Relaxed structures from a DFT study of a neutral Bi atom on Si's site in H-covered Si(001)-2×1, strained by +3.0% in its plane

They can include metastable forms and reference structures, such as a clean host or a free molecule. Learned potentials proposed many of the starting structures, and made any amorphous part.

A slab (BiH48Si223, net moment 0.8 μB), relaxed in r2SCAN+rVV10 with the first 64 atoms held:
272
Lattice="15.836 0 0 0 15.836 0 0 0 32.5" pbc="T T F"
H 1.154 1.98 6
H 2.805 1.98 6
H 5.113 1.98 6
H 6.764 1.98 6
H 9.072 1.98 6
H 10.723 1.98 6
H 13.031 1.98 6
H 14.682 1.98 6
H 1.154 5.939 6
H 2.805 5.939 6
H 5.113 5.939 6
H 6.764 5.939 6
H 9.072 5.939 6
H 10.723 5.939 6
H 13.031 5.939 6
H 14.682 5.939 6
H 1.154 9.898 6
H 2.805 9.898 6
H 5.113 9.898 6
H 6.764 9.898 6
H 9.072 9.898 6
H 10.723 9.898 6
H 13.031 9.898 6
H 14.682 9.898 6
H 1.154 13.857 6
H 2.805 13.857 6
H 5.113 13.857 6
H 6.764 13.857 6
H 9.072 13.857 6
H 10.723 13.857 6
H 13.031 13.857 6
H 14.682 13.857 6
Si 0 1.98 6.942
Si 3.959 1.98 6.942
Si 7.918 1.98 6.942
Si 11.877 1.98 6.942
Si 0 5.939 6.942
Si 3.959 5.939 6.942
Si 7.918 5.939 6.942
Si 11.877 5.939 6.942
Si 0 9.898 6.942
Si 3.959 9.898 6.942
Si 7.918 9.898 6.942
Si 11.877 9.898 6.942
Si 0 13.857 6.942
Si 3.959 13.857 6.942
Si 7.918 13.857 6.942
Si 11.877 13.857 6.942
Si 0 0 8.273
Si 3.959 0 8.273
Si 7.918 0 8.273
Si 11.877 0 8.273
Si 0 3.959 8.273
Si 3.959 3.959 8.273
Si 7.918 3.959 8.273
Si 11.877 3.959 8.273
Si 0 7.918 8.273
Si 3.959 7.918 8.273
Si 7.918 7.918 8.273
Si 11.877 7.918 8.273
Si 0 11.877 8.273
Si 3.959 11.877 8.273
Si 7.918 11.877 8.273
Si 11.877 11.877 8.273
Si 5.939 -0.001 9.605
Si 9.897 -0.001 9.598
Si 1.979 3.958 9.597
Si 5.939 3.958 9.605
Si 9.897 3.958 9.598
Si 13.857 3.958 9.604
Si 1.979 7.919 9.597
Si 5.938 7.919 9.605
Si 9.897 7.919 9.598
Si 13.857 7.919 9.604
Si 1.978 11.881 9.594
Si 5.939 11.878 9.605
Si 9.897 11.878 9.598
Si 13.858 11.881 9.601
Si 1.978 15.832 9.594
Si 13.858 15.833 9.601
Si 1.973 1.973 10.914
Si 5.938 1.978 10.935
Si 9.898 1.978 10.923
Si 13.863 1.974 10.927
Si 1.977 5.938 10.92
Si 5.936 5.939 10.934
Si 9.9 5.938 10.921
Si 13.859 5.939 10.933
Si 1.973 9.904 10.914
Si 5.938 9.899 10.935
Si 9.898 9.899 10.923
Si 13.863 9.904 10.927
Si 1.979 13.856 10.923
Si 5.939 13.857 10.937
Si 9.897 13.856 10.925
Si 13.857 13.857 10.936
Si 3.941 1.965 12.243
Si 11.879 1.965 12.244
Si 3.941 9.913 12.244
Si 11.879 9.912 12.244
Si 0.008 1.975 12.256
Si 7.925 1.977 12.26
Si 0.008 5.938 12.259
Si 3.948 5.939 12.254
Si 7.925 5.938 12.253
Si 11.873 5.939 12.254
Si 0.008 9.901 12.256
Si 7.926 9.9 12.26
Si 0.008 13.856 12.258
Si 3.951 13.857 12.259
Si 7.925 13.856 12.261
Si 11.87 13.857 12.258
Si 0.011 -0.001 13.586
Si 7.928 -0.001 13.589
Si 3.925 3.943 13.559
Si 11.888 3.944 13.56
Si 0.012 3.955 13.582
Si 7.929 3.962 13.58
Si 0.012 7.922 13.582
Si 3.926 7.935 13.559
Si 7.929 7.915 13.58
Si 11.889 7.933 13.559
Si 0.011 11.878 13.585
Si 3.945 11.88 13.586
Si 7.928 11.877 13.589
Si 11.87 11.88 13.585
Si 3.945 15.834 13.586
Si 11.87 15.833 13.585
Si 5.913 3.922 14.849
Si 5.913 7.955 14.849
Si 9.923 3.924 14.899
Si 1.975 3.954 14.939
Si 13.862 3.954 14.888
Si 1.976 7.923 14.939
Si 13.862 7.923 14.888
Si 9.924 7.953 14.9
Si 1.978 11.879 14.939
Si 5.936 11.88 14.889
Si 9.899 11.881 14.937
Si 13.859 11.879 14.889
Si 1.978 15.834 14.939
Si 5.936 15.832 14.889
Si 9.899 15.832 14.937
Si 13.859 15.833 14.89
Si 5.703 5.939 16.055
Si 10.128 5.938 16.132
Si 5.928 1.972 16.213
Si 13.861 1.976 16.206
Si 13.888 5.938 16.199
Si 5.928 9.905 16.212
Si 13.862 9.901 16.206
Si 5.935 13.856 16.212
Si 13.859 13.856 16.209
Si 1.975 1.976 16.277
Si 9.906 1.972 16.281
Si 1.951 5.939 16.274
Si 1.975 9.901 16.277
Si 9.907 9.905 16.281
Si 1.978 13.856 16.28
Si 9.901 13.857 16.28
Si 7.879 1.919 17.559
Si 3.988 1.972 17.572
Si 11.922 1.972 17.568
Si 15.798 1.977 17.57
Si 3.933 5.938 17.587
Bi 7.874 5.938 17.559
Si 11.985 5.938 17.585
Si 15.799 5.939 17.576
Si 3.988 9.905 17.572
Si 11.923 9.905 17.568
Si 15.799 9.9 17.57
Si 7.88 9.958 17.558
Si 3.994 13.857 17.57
Si 7.881 13.857 17.568
Si 11.918 13.856 17.568
Si 15.799 13.857 17.571
Si 15.784 -0.001 18.901
Si 4.003 3.947 18.902
Si 11.94 3.948 18.897
Si 15.785 3.955 18.9
Si 4.003 7.929 18.902
Si 11.94 7.93 18.897
Si 15.785 7.922 18.9
Si 4.006 11.881 18.904
Si 7.866 11.904 18.912
Si 11.932 11.881 18.9
Si 15.785 11.878 18.901
Si 4.006 15.832 18.904
Si 7.866 15.809 18.912
Si 11.932 15.832 18.901
Si 7.866 3.744 19.052
Si 7.866 8.133 19.052
Si 9.933 3.936 20.15
Si 1.975 3.954 20.118
Si 1.975 7.923 20.118
Si 1.976 11.879 20.116
Si 9.904 11.881 20.115
Si 1.976 15.834 20.116
Si 9.904 15.831 20.115
Si 9.933 7.941 20.15
Si 13.858 -0.001 20.335
Si 13.861 3.954 20.338
Si 13.861 7.923 20.338
Si 5.931 11.882 20.341
Si 13.857 11.878 20.335
Si 5.931 15.831 20.341
Si 5.9 3.933 20.381
Si 5.9 7.944 20.381
Si 1.979 1.974 21.402
Si 9.92 1.956 21.425
Si 1.977 5.939 21.394
Si 9.891 5.938 21.401
Si 1.979 9.902 21.402
Si 9.919 9.92 21.425
Si 1.975 13.857 21.401
Si 9.901 13.856 21.402
Si 5.922 1.955 21.743
Si 13.859 1.975 21.712
Si 5.939 5.939 21.722
Si 13.856 5.938 21.702
Si 5.922 9.922 21.743
Si 13.859 9.902 21.712
Si 5.932 13.857 21.719
Si 13.854 13.856 21.706
Si 0.133 1.978 22.891
Si 3.81 1.967 22.913
Si 8.055 1.973 22.897
Si 11.76 1.968 22.916
Si 0.131 5.939 22.885
Si 3.818 5.939 22.891
Si 8.053 5.939 22.898
Si 11.743 5.939 22.885
Si 0.133 9.9 22.891
Si 3.809 9.91 22.913
Si 8.055 9.904 22.898
Si 11.76 9.91 22.916
Si 0.126 13.857 22.888
Si 3.815 13.857 22.899
Si 8.053 13.857 22.893
Si 11.746 13.857 22.893
Si 0.764 3.96 24.062
Si 3.182 3.959 24.069
Si 8.692 3.956 24.066
Si 11.111 3.959 24.065
Si 0.764 7.917 24.062
Si 3.182 7.918 24.069
Si 8.692 7.921 24.066
Si 11.111 7.918 24.065
Si 0.754 11.881 24.069
Si 3.17 11.886 24.082
Si 8.693 11.882 24.074
Si 11.113 11.887 24.083
Si 0.754 15.832 24.069
Si 3.17 15.827 24.082
Si 8.693 15.831 24.074
Si 11.113 15.826 24.083
H 0.267 3.963 25.471
H 3.674 3.969 25.48
H 8.198 3.961 25.476
H 11.6 3.976 25.476
H 0.267 7.914 25.471
H 3.674 7.909 25.48
H 8.198 7.916 25.476
H 11.6 7.901 25.476
H 0.249 11.88 25.474
H 3.662 11.89 25.492
H 8.193 11.884 25.482
H 11.601 11.905 25.495
H 0.249 15.833 25.474
H 3.663 15.823 25.492
H 8.193 15.829 25.481
H 11.602 15.809 25.495

A slab (BiH48Si223, net moment 0.9 μB), relaxed in r2SCAN+rVV10 with the first 64 atoms held:
272
Lattice="15.836 0 0 0 15.836 0 0 0 32.5" pbc="T T F"
H 1.154 1.98 6
H 2.805 1.98 6
H 5.113 1.98 6
H 6.764 1.98 6
H 9.072 1.98 6
H 10.723 1.98 6
H 13.031 1.98 6
H 14.682 1.98 6
H 1.154 5.939 6
H 2.805 5.939 6
H 5.113 5.939 6
H 6.764 5.939 6
H 9.072 5.939 6
H 10.723 5.939 6
H 13.031 5.939 6
H 14.682 5.939 6
H 1.154 9.898 6
H 2.805 9.898 6
H 5.113 9.898 6
H 6.764 9.898 6
H 9.072 9.898 6
H 10.723 9.898 6
H 13.031 9.898 6
H 14.682 9.898 6
H 1.154 13.857 6
H 2.805 13.857 6
H 5.113 13.857 6
H 6.764 13.857 6
H 9.072 13.857 6
H 10.723 13.857 6
H 13.031 13.857 6
H 14.682 13.857 6
Si 0 1.98 6.942
Si 3.959 1.98 6.942
Si 7.918 1.98 6.942
Si 11.877 1.98 6.942
Si 0 5.939 6.942
Si 3.959 5.939 6.942
Si 7.918 5.939 6.942
Si 11.877 5.939 6.942
Si 0 9.898 6.942
Si 3.959 9.898 6.942
Si 7.918 9.898 6.942
Si 11.877 9.898 6.942
Si 0 13.857 6.942
Si 3.959 13.857 6.942
Si 7.918 13.857 6.942
Si 11.877 13.857 6.942
Si 0 0 8.273
Si 3.959 0 8.273
Si 7.918 0 8.273
Si 11.877 0 8.273
Si 0 3.959 8.273
Si 3.959 3.959 8.273
Si 7.918 3.959 8.273
Si 11.877 3.959 8.273
Si 0 7.918 8.273
Si 3.959 7.918 8.273
Si 7.918 7.918 8.273
Si 11.877 7.918 8.273
Si 0 11.877 8.273
Si 3.959 11.877 8.273
Si 7.918 11.877 8.273
Si 11.877 11.877 8.273
Si 1.979 0 9.598
Si 5.937 0 9.605
Si 9.899 0 9.598
Si 13.857 0 9.605
Si 5.931 3.941 9.593
Si 9.905 3.941 9.586
Si 1.979 3.957 9.599
Si 13.857 3.958 9.606
Si 1.979 7.918 9.601
Si 5.941 7.918 9.603
Si 9.895 7.918 9.596
Si 13.857 7.918 9.608
Si 1.979 11.879 9.599
Si 5.931 11.895 9.593
Si 9.905 11.895 9.586
Si 13.857 11.878 9.606
Si 1.978 1.978 10.926
Si 5.935 1.974 10.943
Si 9.901 1.974 10.931
Si 13.859 1.979 10.939
Si 1.974 5.937 10.926
Si 5.905 5.919 10.91
Si 9.931 5.919 10.898
Si 13.861 5.937 10.939
Si 1.974 9.9 10.925
Si 5.905 9.917 10.91
Si 9.931 9.917 10.898
Si 13.861 9.899 10.939
Si 1.977 13.857 10.926
Si 5.935 13.862 10.943
Si 9.901 13.862 10.931
Si 13.859 13.858 10.939
Si 7.925 5.727 12.124
Si 7.924 10.109 12.124
Si 0.007 1.979 12.26
Si 3.947 1.976 12.26
Si 7.925 1.952 12.259
Si 11.874 1.976 12.261
Si 0.007 5.937 12.264
Si 3.94 5.929 12.265
Si 11.879 5.93 12.266
Si 0.007 9.899 12.264
Si 3.941 9.906 12.265
Si 11.879 9.906 12.266
Si 0.008 13.857 12.26
Si 3.947 13.86 12.261
Si 7.926 13.884 12.259
Si 11.874 13.86 12.261
Si 0.011 0 13.59
Si 3.945 0 13.594
Si 7.928 0 13.601
Si 11.87 0 13.594
Si 7.929 3.898 13.609
Si 0.01 3.956 13.591
Si 3.94 3.952 13.593
Si 11.875 3.952 13.594
Si 0.011 7.918 13.591
Si 3.879 7.918 13.58
Bi 7.933 7.918 13.621
Si 11.934 7.918 13.583
Si 0.011 11.879 13.591
Si 3.941 11.884 13.593
Si 7.929 11.938 13.609
Si 11.876 11.885 13.594
Si 1.977 0 14.943
Si 5.934 0 14.897
Si 9.903 0 14.945
Si 13.859 0 14.896
Si 1.974 3.956 14.946
Si 5.928 3.951 14.896
Si 9.908 3.952 14.944
Si 13.862 3.955 14.899
Si 13.887 7.918 14.907
Si 1.974 11.881 14.946
Si 5.929 11.884 14.896
Si 9.909 11.884 14.944
Si 13.862 11.88 14.899
Si 1.949 7.918 14.955
Si 5.702 7.918 15.053
Si 10.14 7.917 15.107
Si 5.935 1.976 16.218
Si 13.859 1.977 16.215
Si 13.862 5.932 16.218
Si 13.863 9.903 16.218
Si 5.935 13.86 16.218
Si 13.859 13.859 16.215
Si 1.978 1.977 16.283
Si 9.902 1.975 16.287
Si 1.975 5.932 16.286
Si 5.913 5.902 16.257
Si 9.927 5.901 16.329
Si 1.975 9.904 16.286
Si 5.913 9.934 16.257
Si 9.927 9.935 16.329
Si 1.977 13.859 16.283
Si 9.902 13.86 16.286
Si 3.992 1.976 17.58
Si 7.882 1.979 17.574
Si 11.92 1.975 17.58
Si 15.799 1.978 17.579
Si 3.974 5.921 17.608
Si 7.882 5.94 17.585
Si 11.94 5.921 17.608
Si 15.8 5.934 17.584
Si 3.974 9.915 17.607
Si 7.882 9.896 17.585
Si 11.941 9.915 17.609
Si 15.799 9.903 17.584
Si 3.991 13.86 17.58
Si 7.881 13.857 17.574
Si 11.92 13.86 17.58
Si 15.799 13.858 17.579
Si 4.007 0 18.906
Si 7.868 0 18.901
Si 11.93 0 18.907
Si 15.786 0 18.907
Si 3.998 3.942 18.923
Si 11.942 3.941 18.923
Si 7.869 3.955 18.903
Si 15.786 3.954 18.91
Si 4.006 7.918 18.91
Si 7.869 7.918 18.91
Si 11.933 7.918 18.911
Si 15.786 7.918 18.905
Si 3.997 11.894 18.922
Si 7.869 11.881 18.903
Si 11.941 11.894 18.923
Si 15.786 11.882 18.91
Si 1.978 0 20.126
Si 9.898 0 20.119
Si 1.972 3.95 20.136
Si 9.9 3.956 20.121
Si 1.977 7.918 20.126
Si 9.901 7.918 20.122
Si 1.972 11.885 20.136
Si 9.9 11.879 20.121
Si 5.939 0 20.339
Si 13.859 0 20.346
Si 5.939 3.956 20.342
Si 5.937 7.918 20.342
Si 13.861 7.918 20.348
Si 5.939 11.88 20.342
Si 13.866 3.95 20.357
Si 13.866 11.886 20.357
Si 1.975 1.973 21.416
Si 9.897 1.977 21.404
Si 1.978 5.937 21.407
Si 9.899 5.937 21.401
Si 1.978 9.899 21.408
Si 9.899 9.899 21.401
Si 1.975 13.862 21.416
Si 9.897 13.859 21.403
Si 5.94 1.977 21.713
Si 13.862 1.974 21.726
Si 5.939 5.937 21.711
Si 13.86 5.937 21.718
Si 5.939 9.899 21.711
Si 13.86 9.899 21.718
Si 5.94 13.858 21.713
Si 13.862 13.863 21.726
Si 0.135 1.974 22.914
Si 3.828 1.978 22.899
Si 8.052 1.978 22.895
Si 11.743 1.978 22.898
Si 0.135 5.938 22.903
Si 3.827 5.938 22.895
Si 8.052 5.938 22.892
Si 11.744 5.938 22.895
Si 0.135 9.898 22.903
Si 3.827 9.898 22.895
Si 8.052 9.898 22.892
Si 11.744 9.898 22.895
Si 0.135 13.862 22.913
Si 3.828 13.858 22.899
Si 8.052 13.858 22.895
Si 11.743 13.858 22.897
Si 0.779 0 24.092
Si 3.198 0 24.079
Si 8.687 0 24.072
Si 11.104 0 24.074
Si 0.774 3.959 24.078
Si 3.193 3.959 24.072
Si 8.687 3.959 24.068
Si 11.106 3.959 24.07
Si 0.774 7.918 24.076
Si 3.193 7.918 24.071
Si 8.688 7.918 24.067
Si 11.106 7.918 24.069
Si 0.774 11.877 24.078
Si 3.193 11.877 24.072
Si 8.687 11.877 24.068
Si 11.106 11.877 24.07
H 0.289 0 25.503
H 3.702 0 25.486
H 8.189 0 25.481
H 11.601 0 25.483
H 0.283 3.963 25.489
H 3.691 3.961 25.481
H 8.191 3.961 25.477
H 11.6 3.961 25.48
H 0.282 7.918 25.487
H 3.691 7.918 25.479
H 8.191 7.918 25.476
H 11.6 7.918 25.478
H 0.283 11.874 25.489
H 3.691 11.876 25.481
H 8.191 11.876 25.477
H 11.6 11.876 25.479

A slab (BiH47Si223), relaxed in r2SCAN+rVV10 with the first 64 atoms held:
271
Lattice="15.836 0 0 0 15.836 0 0 0 32.5" pbc="T T F"
H 1.154 1.98 6
H 2.805 1.98 6
H 5.113 1.98 6
H 6.764 1.98 6
H 9.072 1.98 6
H 10.723 1.98 6
H 13.031 1.98 6
H 14.682 1.98 6
H 1.154 5.939 6
H 2.805 5.939 6
H 5.113 5.939 6
H 6.764 5.939 6
H 9.072 5.939 6
H 10.723 5.939 6
H 13.031 5.939 6
H 14.682 5.939 6
H 1.154 9.898 6
H 2.805 9.898 6
H 5.113 9.898 6
H 6.764 9.898 6
H 9.072 9.898 6
H 10.723 9.898 6
H 13.031 9.898 6
H 14.682 9.898 6
H 1.154 13.857 6
H 2.805 13.857 6
H 5.113 13.857 6
H 6.764 13.857 6
H 9.072 13.857 6
H 10.723 13.857 6
H 13.031 13.857 6
H 14.682 13.857 6
Si 0 1.98 6.942
Si 3.959 1.98 6.942
Si 7.918 1.98 6.942
Si 11.877 1.98 6.942
Si 0 5.939 6.942
Si 3.959 5.939 6.942
Si 7.918 5.939 6.942
Si 11.877 5.939 6.942
Si 0 9.898 6.942
Si 3.959 9.898 6.942
Si 7.918 9.898 6.942
Si 11.877 9.898 6.942
Si 0 13.857 6.942
Si 3.959 13.857 6.942
Si 7.918 13.857 6.942
Si 11.877 13.857 6.942
Si 0 0 8.273
Si 3.959 0 8.273
Si 7.918 0 8.273
Si 11.877 0 8.273
Si 0 3.959 8.273
Si 3.959 3.959 8.273
Si 7.918 3.959 8.273
Si 11.877 3.959 8.273
Si 0 7.918 8.273
Si 3.959 7.918 8.273
Si 7.918 7.918 8.273
Si 11.877 7.918 8.273
Si 0 11.877 8.273
Si 3.959 11.877 8.273
Si 7.918 11.877 8.273
Si 11.877 11.877 8.273
Si 1.979 0 9.598
Si 5.939 0 9.604
Si 9.897 0 9.598
Si 13.856 0 9.604
Si 1.98 3.959 9.598
Si 5.939 3.959 9.604
Si 9.897 3.959 9.597
Si 13.856 3.959 9.604
Si 1.98 7.918 9.597
Si 5.939 7.918 9.604
Si 9.897 7.918 9.597
Si 13.856 7.918 9.604
Si 1.98 11.877 9.598
Si 5.939 11.877 9.604
Si 9.897 11.877 9.597
Si 13.856 11.877 9.604
Si 1.98 1.98 10.923
Si 5.939 1.98 10.935
Si 9.898 1.98 10.923
Si 13.856 1.98 10.935
Si 1.98 5.939 10.923
Si 5.939 5.939 10.935
Si 9.897 5.939 10.922
Si 13.856 5.939 10.935
Si 1.98 9.897 10.923
Si 5.939 9.897 10.935
Si 9.897 9.897 10.922
Si 13.856 9.897 10.935
Si 1.98 13.856 10.923
Si 5.939 13.856 10.935
Si 9.897 13.856 10.923
Si 13.856 13.856 10.935
Si 0.007 1.98 12.257
Si 3.952 1.98 12.257
Si 7.926 1.98 12.257
Si 11.87 1.98 12.257
Si 0.007 5.939 12.256
Si 3.952 5.939 12.257
Si 7.925 5.939 12.257
Si 11.869 5.939 12.257
Si 0.007 9.897 12.256
Si 3.952 9.897 12.257
Si 7.925 9.897 12.257
Si 11.869 9.897 12.257
Si 0.007 13.856 12.257
Si 3.952 13.856 12.257
Si 7.925 13.856 12.257
Si 11.869 13.856 12.257
Si 0.009 0 13.584
Si 3.95 0 13.585
Si 7.929 0 13.585
Si 11.867 0 13.585
Si 0.01 3.96 13.585
Si 3.949 3.96 13.585
Si 7.928 3.959 13.585
Si 11.866 3.96 13.585
Si 0.01 7.918 13.585
Si 3.949 7.918 13.585
Si 7.928 7.918 13.585
Si 11.866 7.918 13.585
Si 0.01 11.876 13.585
Si 3.949 11.877 13.585
Si 7.928 11.876 13.585
Si 11.866 11.877 13.585
Si 1.979 0 14.933
Si 5.94 0 14.891
Si 9.898 0 14.937
Si 13.856 0 14.889
Si 1.979 3.96 14.936
Si 5.939 3.96 14.89
Si 9.897 3.96 14.937
Si 13.856 3.96 14.89
Si 1.979 7.918 14.936
Si 5.939 7.918 14.891
Si 9.897 7.918 14.938
Si 13.856 7.918 14.89
Si 1.979 11.876 14.936
Si 5.939 11.876 14.89
Si 9.897 11.876 14.937
Si 13.856 11.876 14.89
Si 5.94 1.981 16.208
Si 13.856 1.98 16.206
Si 5.939 5.939 16.209
Si 13.855 5.94 16.209
Si 5.939 9.897 16.209
Si 13.855 9.896 16.209
Si 5.94 13.856 16.208
Si 13.856 13.856 16.206
Si 1.979 1.979 16.272
Si 9.898 1.98 16.275
Si 1.979 5.939 16.276
Si 9.897 5.939 16.277
Si 1.979 9.897 16.276
Si 9.897 9.897 16.277
Si 1.979 13.857 16.271
Si 9.898 13.856 16.275
Si 3.994 1.979 17.565
Si 7.883 1.982 17.571
Si 11.914 1.981 17.569
Si 15.8 1.979 17.567
Si 3.996 5.939 17.571
Si 7.881 5.939 17.572
Si 11.912 5.94 17.573
Si 15.799 5.939 17.57
Si 3.996 9.897 17.571
Si 7.881 9.897 17.572
Si 11.912 9.896 17.573
Si 15.799 9.897 17.57
Si 3.994 13.857 17.565
Si 7.883 13.855 17.571
Si 11.914 13.855 17.569
Si 15.8 13.857 17.567
Si 4.007 0 18.893
Si 7.868 0 18.896
Si 11.929 0 18.893
Si 15.786 0 18.896
Si 4.007 3.957 18.894
Si 7.872 3.961 18.902
Si 11.926 3.959 18.899
Si 15.787 3.958 18.895
Si 4.01 7.918 18.902
Si 7.867 7.918 18.902
Si 11.923 7.918 18.905
Si 15.784 7.918 18.9
Si 4.007 11.879 18.894
Si 7.871 11.875 18.902
Si 11.926 11.877 18.9
Si 15.787 11.878 18.895
Si 1.979 0 20.112
Si 9.901 0 20.107
Si 1.979 3.958 20.113
Si 9.9 3.966 20.124
Si 1.979 7.918 20.115
Si 9.892 7.918 20.124
Si 1.979 11.878 20.113
Si 9.9 11.87 20.124
Si 5.935 0 20.328
Si 13.857 0 20.332
Si 5.936 3.955 20.33
Si 13.859 3.956 20.33
Si 5.94 7.918 20.341
Si 13.854 7.918 20.338
Si 5.936 11.881 20.33
Si 13.859 11.88 20.33
Si 1.979 1.979 21.397
Si 9.9 1.977 21.394
Si 1.978 5.937 21.397
Si 9.896 5.948 21.417
Si 1.978 9.899 21.397
Si 9.895 9.888 21.417
Si 1.979 13.857 21.397
Si 9.9 13.859 21.394
Si 5.936 1.976 21.703
Si 13.857 1.978 21.705
Si 5.933 5.93 21.705
Si 13.858 5.932 21.704
Si 5.933 9.906 21.705
Si 13.858 9.904 21.704
Si 5.936 13.861 21.703
Si 13.857 13.858 21.705
Si 0.133 1.979 22.888
Si 3.825 1.978 22.888
Si 8.051 1.959 22.88
Si 11.744 1.977 22.887
Si 0.132 5.937 22.889
Si 3.823 5.936 22.89
Si 8.042 5.885 22.88
Si 11.749 5.933 22.895
Si 0.132 9.9 22.889
Si 3.823 9.9 22.89
Si 11.749 9.903 22.896
Si 8.042 9.951 22.881
Si 0.133 13.857 22.888
Si 3.825 13.858 22.888
Si 8.051 13.877 22.88
Si 11.744 13.859 22.887
Si 0.769 0 24.064
Si 3.188 0 24.064
Si 8.69 0 24.063
Si 11.108 0 24.065
Si 8.68 3.923 24.054
Si 0.769 3.957 24.065
Si 3.187 3.957 24.065
Si 11.101 3.951 24.066
Si 0.768 7.918 24.063
Si 3.188 7.918 24.063
Si 11.237 7.918 24.104
Si 0.769 11.879 24.065
Si 3.188 11.879 24.065
Si 8.68 11.913 24.054
Si 11.101 11.885 24.066
Bi 8.53 7.918 24.623
H 11.892 7.918 25.448
H 0.273 0 25.473
H 3.683 0 25.474
H 8.188 0 25.47
H 11.604 0 25.474
H 8.18 3.937 25.462
H 11.592 3.947 25.477
H 0.273 3.957 25.474
H 3.683 3.957 25.474
H 0.275 7.918 25.473
H 3.684 7.918 25.473
H 0.274 11.879 25.474
H 3.683 11.88 25.474
H 8.18 11.9 25.463
H 11.592 11.889 25.477
